Calculated properties

Crystal	System	Theory	Remark	Result
TiN(100) (clean surface)	reaction Mo(NMe2)4 → C8H23MoN4* + H* (by C-H scission, on the surface's metal atoms; Mo(NMe2)4 = tetrakis(dimethylamido)molybdenum) at a full inhibitor layer of bis(dimethylamino)dimethylsilane (bound by SiMe2(NMe2)2 → SiC4H12N* + C2H6N*; 1.1 per nm²), less one molecule per cell,, 1.78 nm² cell, gas at 10 Pa	transition-state theory on optB88-vdW//r2SCAN+rVV10	not checked against measurements; with estimated vibrations	Arrhenius activation energy of the reaction from the adsorbed state (250 °C) 2.27 eV; log10 of the rate constant of the reaction from the adsorbed state in s⁻¹ (250 °C) -8.7; log10 of the reverse rate constant in s⁻¹ (250 °C) -5.1; log10 of the reaction probability per collision (250 °C) -4.5
amorphous SiO2 film surface with an areal OH density of 4.1/nm²	reaction [C4H12NSi]* + Ru(dmbd)(CO)3 → [C4H12NSi]Ru(dmbd)(CO)2* + CO (Ru(dmbd)(CO)3 = tricarbonyl(2,3-dimethylbutadiene)ruthenium) at a full inhibitor layer of bis(dimethylamino)dimethylsilane (bound by SiMe2(NMe2)2 + H* → SiC4H12N* + C2H7N; 2.1 per nm²), less one molecule per cell,, 1.45 nm² cell, gas at 10 Pa	transition-state theory on optB88-vdW//r2SCAN+rVV10	not checked against measurements; a higher saddle may lie on the way; an unconfirmed saddle; one patch of a glass that a learned potential made; the reference layer relaxed to a lower form; the slab has a lower form; with estimated vibrations	Arrhenius activation energy of the reaction from the adsorbed state (250 °C) 1.96 eV; log10 of the rate constant of the reaction from the adsorbed state in s⁻¹ (250 °C) -7.8; log10 of the reverse rate constant in s⁻¹ (250 °C) 8.0; log10 of the reaction probability per collision (250 °C) -18.6
amorphous Al2O3 at 7.2 OH per nm² with surface O-WCl4* formed via O-H* + WCl5 → O-WCl4* + HCl	reaction WCl4* + H2 → WHCl3* + HCl, 1.11 nm² cell, gas at 10 Pa	transition-state theory on HSE06-D3(BJ)//r2SCAN+rVV10	not checked against measurements; one patch of a glass that a learned potential made; the precursor's own reaction is doubtful; the slab has a lower form	Arrhenius activation energy of the reaction from the adsorbed state (250 °C) 0.97 eV; log10 of the rate constant of the reaction from the adsorbed state in s⁻¹ (250 °C) 2.4; log10 of the reverse rate constant in s⁻¹ (250 °C) 6.6; Arrhenius activation energy of desorption of the gaseous product (250 °C) 0.44 eV; log10 of the rate constant of desorption of the gaseous product in s⁻¹ (250 °C) 10.9; log10 of the reaction probability per collision (250 °C) -12.7
bare Cu(111) surface	reaction HBpin → B(pin)* + H* (HBpin = pinacolborane), 0.88 nm² cell, gas at 10 Pa	transition-state theory on rev-vdW-DF2//r2SCAN+rVV10	this method missed its lab check on sticking probabilities	Arrhenius activation energy of the reaction from the adsorbed state (250 °C) 0.40 eV; log10 of the rate constant of the reaction from the adsorbed state in s⁻¹ (250 °C) 9.1; log10 of the reverse rate constant in s⁻¹ (250 °C) 9.3; log10 of the reaction probability per collision (250 °C) -3.7
amorphous Si3N4 film surface with NH2 and NH site densities of 4.3 and 4.3 nm⁻², respectively	reaction [C7H5O2]* + HfCl4 → Cl* + [C7H5O2]HfCl3 at a full inhibitor layer of benzoic acid (bound by PhCOOH + NH2* → C7H5O2* + NH3; 4.3 per nm²), 1.16 nm² cell, gas at 10 Pa	transition-state theory on ωB97M-V//r2SCAN+rVV10	not checked against measurements; a higher saddle may lie on the way; its edge-sharing tetrahedra may be unusually reactive; one patch of a glass that a learned potential made; the slab has a lower form; with estimated vibrations	Arrhenius activation energy of the reaction from the adsorbed state (250 °C) 2.46 eV; log10 of the rate constant of the reaction from the adsorbed state in s⁻¹ (250 °C) -12.9; log10 of the reverse rate constant in s⁻¹ (250 °C) -2.7; log10 of the reaction probability per collision (250 °C) -25.7
amorphous HfO2 with 6.7 OH per nm²	reaction O-H* + Hf(MeCp)2Me(OMe) → O-Hf(MeCp)2(OMe)* + CH4 (Hf(MeCp)2Me(OMe) = methoxo(methyl)bis(methylcyclopentadienyl)hafnium) at a full inhibitor layer of (dimethylamino)trimethylsilane (bound by SiMe3(NMe2) + H* → SiC3H9* + C2H7N; 2.5 per nm²), less one molecule per cell,, 1.19 nm² cell, gas at 10 Pa	transition-state theory on r2SCAN+rVV10	not checked against measurements; a spectator ligand has slipped on or left its metal; an unconfirmed saddle; one patch of a glass that a learned potential made; with estimated vibrations	Arrhenius activation energy of the reaction from the adsorbed state (250 °C) 1.42 eV; log10 of the prefactor of the reaction from the adsorbed state in s⁻¹ (250 °C) 10.5; log10 of the rate constant of the reaction from the adsorbed state in s⁻¹ (250 °C) -3.2; log10 of the reverse rate constant in s⁻¹ (250 °C) -3.3; log10 of the reaction probability per collision (250 °C) -12.2
bare Ru(0001) surface	reaction C4H7O* + H2O → butanal + OH* at a full inhibitor layer of butanal (bound by butanal → C4H7O* + ½ H2; 3.8 per nm²), 1.57 nm² cell, gas at 10 Pa	transition-state theory on rev-vdW-DF2//r2SCAN+rVV10	r2SCAN+rVV10 missed its lab check on layers' densities and losses; includes a rearrangement of the surface	Arrhenius activation energy of the reaction from the adsorbed state (250 °C) 0.41 eV; log10 of the rate constant of the reaction from the adsorbed state in s⁻¹ (250 °C) 8.7
bare W(110) surface	reaction HfCp2Me2 → Hf(C5H5)2Me* + Me* (HfCp2Me2 = bis(cyclopentadienyl)dimethylhafnium) at a full inhibitor layer of trimethoxy(propyl)silane (bound by Si(nPr)(OMe)3 → SiC5H13O2* + CH2O* + ½ H2; 2.0 per nm²), 1.48 nm² cell, gas at 10 Pa	transition-state theory on optB88-vdW//r2SCAN+rVV10	not checked against measurements; an unconfirmed saddle; the inhibitors move aside, over an unknown barrier; with estimated vibrations	Arrhenius activation energy of the reaction from the adsorbed state (250 °C) 1.61 eV; log10 of the rate constant of the reaction from the adsorbed state in s⁻¹ (250 °C) -5.5; log10 of the forward rate per site in s⁻¹, ignoring the reverse reaction (250 °C) -10.4
hydroxylated monoclinic ZrO2(-111), with 4.5 bridging OH per nm², carrying the product of O-H* + Ru(EtCp)2 → O-Ru(EtCp)* + EtCpH	reaction Ru(EtCp)* + H2 → RuH* + EtCpH, 1.33 nm² cell, gas at 10 Pa	transition-state theory on rev-vdW-DF2//r2SCAN+rVV10	not checked against measurements; a lower path may exist; the precursor's own reaction is doubtful	Arrhenius activation energy of the reaction from the adsorbed state (250 °C) 1.21 eV; log10 of the rate constant of the reaction from the adsorbed state in s⁻¹ (250 °C) 1.3; log10 of the reverse rate constant in s⁻¹ (250 °C) 2.0; log10 of the forward rate per site in s⁻¹, ignoring the reverse reaction (250 °C) -8.5
bare Mo(110) surface	reaction Ru(EtCp)2 → C14H17Ru* + H* (by C-H scission; Ru(EtCp)2 = bis(ethylcyclopentadienyl)ruthenium) at a full inhibitor layer of pyridine (bound by pyridine → C5H4N* + ½ H2; 4.6 per nm²), less one molecule per cell,, 1.54 nm² cell, gas at 10 Pa	transition-state theory on r2SCAN+rVV10	not checked against measurements; the inhibitors move aside, over an unknown barrier; with estimated vibrations	Arrhenius activation energy of the reaction from the adsorbed state (250 °C) 0.81 eV; log10 of the prefactor of the reaction from the adsorbed state in s⁻¹ (250 °C) 12.9; log10 of the rate constant of the reaction from the adsorbed state in s⁻¹ (250 °C) 5.1; log10 of the reverse rate constant in s⁻¹ (250 °C) 2.3; log10 of the reaction probability per collision (250 °C) -6.0
amorphous Ta2O5 film surface with an areal OH density of 4.7/nm²	reaction O-H* + Ru(tmm)(CO)3 → O-Ru(CO)3(tmm·H)* (Ru(tmm)(CO)3 = tricarbonyl(trimethylenemethane)ruthenium) at a full inhibitor layer of trimethoxy(propyl)silane (bound by Si(nPr)(OMe)3 + H* → SiC5H13O2* + CH4O; 1.6 per nm²), less one molecule per cell,, 1.27 nm² cell, gas at 10 Pa	transition-state theory on rev-vdW-DF2//r2SCAN+rVV10	not checked against measurements; one patch of a glass that a learned potential made; the slab has a lower form; with estimated vibrations	Arrhenius activation energy of the reaction from the adsorbed state (250 °C) 1.03 eV; log10 of the rate constant of the reaction from the adsorbed state in s⁻¹ (250 °C) 2.9; log10 of the reverse rate constant in s⁻¹ (250 °C) 1.5; log10 of the forward rate per site in s⁻¹, ignoring the reverse reaction (250 °C) -6.0
bare Co(0001) surface	reaction MoO2Cl2 → MoO2Cl* + Cl* at a full inhibitor layer of 3-hexyne (bound by hexyne → C6H9* + ½ H2; 3.4 per nm²), less one molecule per cell,, 1.47 nm² cell, gas at 10 Pa	transition-state theory on r2SCAN+rVV10	not checked against measurements; from a constrained structure, not a true saddle; the reference layer relaxed to a lower form; with estimated vibrations	Arrhenius activation energy of the reaction from the adsorbed state (400 °C) 0.02 eV; log10 of the prefactor of the reaction from the adsorbed state in s⁻¹ (400 °C) 13.2; log10 of the rate constant of the reaction from the adsorbed state in s⁻¹ (400 °C) 13.1; log10 of the reverse rate constant in s⁻¹ (400 °C) 12.6; log10 of the forward rate per site in s⁻¹, ignoring the reverse reaction (400 °C) 4.2